DFT results

Formula & Symmetry & Case & Functional & Bulk modulus [GPa] \\
\hline
C$_{2}$H$_{7}$N$_{3}$S$_{2}$ & P$\bar{1}$ & - & rVV10 & 24 \\
Pd2Cd & C2/m & on the lattice of Pd2In & PET-OMat-S (machine-learned potential) & 116 \\